Ni5Sr10O19 (C2/m) / r2SCAN / formation energy from the elements -2.2 eV per atom
TiGe2O6 (P-31m) / HSE06 / formation energy from the elements -2.1 eV per atom
Ni3Si5P (Imm2) / r2SCAN / formation energy from the elements -0.3 eV per atom
Ta2HfN5 (Cmcm) / r2SCAN / formation energy from the elements -1.2 eV per atom
CuZn10Ga3Al4TaV5N24 (P1) / r2SCAN / formation energy from the elements -0.8 eV per atom
MnHgTeO6 (P-31c) / r²SCAN+U / formation energy from the elements -1.3 eV per atom
Ta3VN4 (P-6m2) / r2SCAN / formation energy from the elements -1.3 eV per atom
Ta (I-43m) / r2SCAN / formation energy from the elements 0.1 eV per atom
PbPd3Mn2 (Pmmm) / r2SCAN / formation energy from the elements -0.4 eV per atom
Pt6NiCoMn8 (Ama2) / r2SCAN / formation energy from the elements -0.6 eV per atom
In5Th2Te2 (I4/mmm) / r²SCAN+rVV10 / formation energy from the elements -0.7 eV per atom
Pt5FeI12 (I-4m2) / r²SCAN+rVV10 / formation energy from the elements 0.0 eV per atom
P4S7 (P21/c) / r²SCAN+rVV10 / formation energy from the elements -0.2 eV per atom [observed: formation enthalpy = -323.3 kJ/mol, or -0.3046 eV/atom (298 K)]
Ga4Sc11PbO24 (P1) / HSE06 / formation energy from the elements -3.1 eV per atom
BiAl32As31 (P-43m) / r²SCANh / formation energy from the elements -0.6 eV per atom
Tc2SmGe2 (I4/mmm) / r2SCAN / formation energy from the elements -0.5 eV per atom
W4PoTe11O48 (P-1) / r²SCANh / formation energy from the elements -1.2 eV per atom
W2ZnCaNa8N8 (C2) / HSE06 / formation energy from the elements -0.4 eV per atom
HgPbS2 (R-3m) / r²SCAN+rVV10 / formation energy from the elements -0.4 eV per atom
Ag (C2/m) / r²SCAN+rVV10 / formation energy from the elements 0.1 eV per atom
GaBeZn2NaSe5 (P212121) / r2SCAN / formation energy from the elements -0.9 eV per atom
Ni4DySi (Cmmm) / r2SCAN / formation energy from the elements -0.6 eV per atom
Ta2Ga9Ca8CsSi6TeO42 (C2) / PBEsol / formation energy from the elements -2.6 eV per atom
CsB4O6 (R-3) / r2SCAN / formation energy from the elements -2.4 eV per atom
OsIrSbTeSeS (Pc) / r2SCAN / formation energy from the elements -0.3 eV per atom
AgSr3AsTe2 (P63/mmc) / r²SCAN+rVV10 / formation energy from the elements -1.6 eV per atom
rock-salt BaO (Fm-3m) / SCAN / formation energy from the elements -2.8 eV per atom [observed: formation enthalpy = -553.5 kJ/mol (NaCl type, 298 K)]
Hf6Ba8O19 (P4/mmm) / r2SCAN / formation energy from the elements -3.5 eV per atom
W3TeS5 (Cm) / r²SCAN+rVV10 / formation energy from the elements -0.8 eV per atom
KCoGa5 (Cmcm) / r²SCAN+rVV10 / formation energy from the elements -0.1 eV per atom
SiB31P32 (P-43m) / r²SCAN+rVV10 / formation energy from the elements -0.5 eV per atom
Zr3SiC (Cmcm) / r2SCAN / formation energy from the elements -0.9 eV per atom